Ge-Ge scission by HF2⁻(aq) (Ge model cluster: GeH(GeH3)F-GeH3) (3 additional explicit waters, etchant concentration 1 mol/L, direct mechanism with no adduct formation, alternative to the lowest-energy path located) was studied in ωB97M-V/SMD//B3LYP-D4 (remark: this method missed its lab check; rough, as a constrained structure stands in for a saddle; ωB97M-V's barriers for Ge and SiGe are far above those from measured etch rates), where its Gibbs free energy barrier at 25 °C (largest rise from the reactants or any preceding minimum) equals 137.5 kJ mol⁻¹. Within PBEsol on HSE06 geometries, Y on Hf's site in monoclinic HfO2 (P21/c) (charge 0, spin 1/2, about C1 symmetry, nucleus: Hf with 7 O at 2.04 to 2.22 Å, 2.14 Å from the atom with the most spin, mean of 2 alike) (remark: a lower, rearranged state exists) is found to have a spin density integrated over the atom's Voronoi cell of -0.010 electrons. the bcc Mo(110) / 3.5 O atoms per nm² / bcc W(110) junction (bottom-up, ≤ 0.3% lattice strain, aligned close-packed directions) was studied in r²SCAN + Landauer transport (remark: this method missed its lab check on sharp joins of pure metals; an idealized interface), where its RA product equals 0.624 fΩ m², its mean electron reflectance for upward incidence from the lower Mo equals 48.3 %, its mean reflection coefficient for electrons arriving from the top W layer equals 26.1 % and its area-normalised Landauer conductance, G/A equals 0.5965 ×10¹⁵ S/m². Within PBEsol, lateral O diffusion within the coincidence-lattice interface of Cu(111) on Ti-terminated TiN(111) (near-coincidence 4:3 cell, rotated through 30°, TiN layer under -2.4% and -2.4% in-plane strain) (remark: the same calculation in r2SCAN missed its lab check; an idealized interface) is found to have an energy barrier for interstitial oxygen migration parallel to [-101] of 0.75 eV and an energy barrier for interstitial oxygen migration parallel to [1-21] of 0.75 eV. V_{P} in zincblende indium monophosphide (charge +2, spin 1/2, about C3v symmetry, nucleus: P with 4 In at 2.51 to 2.59 Å, 2.51 Å from the atom with the most spin, mean of 3 alike) was studied in r²SCAN on HSE06 geometries (remark: this charge is never the stable one; the isotropic part lacks core polarization), where its A_iso(³¹P) equals 10.1 MHz and its anisotropic part of the ³¹P hyperfine tensor, (A∥ − a_iso)/2 equals 7.17 MHz. A Ga atom (bonded to 5 O at 1.86 to 2.05 Å) in amorphous multicomponent oxide with In, Ga and Zn cations in a mole ratio of 3:1:1 (quenched, defect-free, sample ID 2) was studied in r²SCAN with semicore states (remark: such values missed their lab check; a learned potential made the glass; the sign means little, as η is near 1), where its ⁷¹Ga quadrupole coupling constant (C_Q) equals 7.8 MHz. the reaction Al(C2H5)3* → Al(C2H5)2* + C2H5* on Al/Ni-terminated NiAl(110) precovered with 3.0 (Cp) per nm² (in-plane cell area 1.64 nm²) was studied in optB88-vdW//rev-vdW-DF2 (remark: the same calculation in rev-vdW-DF2 missed its lab check on clean surfaces' barriers; it binds differently on the clean surface; the clean surface's cell may differ in width), where its ETS(covered) − ETS(clean), both relative to the gas phase equals 1.26 eV. Within r²SCAN+rVV10, wurtzite GaN with titanium substituted on 12.5% of cation sites and a compensating cation-vacancy concentration of 4.17% of cation sites (fully relaxed, one Ga40Ti6N48 SQS, uniform switching through the layered hexagonal (P6_3/mmc) structure) is found to have a mean anion displacement relative to the cations of 1.256 Å and a path-averaged Z* per anion of -2.99 e. Within a collision-limit estimate on r²SCAN-D4//PBE0-D3(BJ), the gas-phase reaction IrCp(CO)(NH3) → IrCp(NH3) + CO (remark: not checked against measurements) is found to have a log10 of the upper limit to the high-pressure-limit rate constant (s⁻¹) at 200 °C of -14.0, a log10 of the upper limit to the high-pressure-limit rate constant (s⁻¹) at 300 °C of -8.3 and a log10 of the upper limit to the high-pressure-limit rate constant (s⁻¹) at 400 °C of -4.2. Within harmonic transition-state theory on r²SCAN+rVV10//rev-vdW-DF2, the dissociation of adsorbed MoOBr4 into adsorbed MoOBr3 and Br on Mo/Si-terminated tetragonal MoSi2(110) (remark: the same calculation in rev-vdW-DF2 missed its lab check on barriers; the barrier may be too low, as DFT didn't follow the whole path) is found to have a log10 k_fwd (s⁻¹) at 200 °C of 8.3, a log10 k_fwd (s⁻¹) at 300 °C of 9.1, a log10 k_fwd (s⁻¹) at 400 °C of 9.6, a log10 of the reverse rate constant in s⁻¹ at 300 °C, per site at unit coverages of 2.6 and a log10 of the reaction probability per gas-surface collision at 300 °C of 0.0. Pd_{C} in 3C-carborundum (defect charge +2, concentration 1e20 cm⁻³, carrier-phonon scattering not included) was studied in r²SCAN + T-matrix and Boltzmann transport (remark: this method missed its lab check on dopants that give free carriers; may not be converged in the phonon mesh), where its κ_lat at room temperature with the defects modeled as pure mass disorder equals 203 W/mK. Within PBEsol + harmonic transition-state theory on rescaled RPBE geometries and vibrations, O_{i} migration in cobalt metal (P63/mmc) (ferromagnetic, in the fastest direction, nearly isotropic, under 1 bar of O2, as if the solution stayed dilute and no compound formed) (remark: the same calculation in RPBE missed its lab check on diffusivities) is found to have a log₁₀ of the permeability Φ (atoms m⁻¹ s⁻¹) at 100 °C of 5.5, a log₁₀ of the permeability Φ (atoms m⁻¹ s⁻¹) at 400 °C of 11.1 and a log₁₀ of the permeability Φ (atoms m⁻¹ s⁻¹) at 800 °C of 13.7.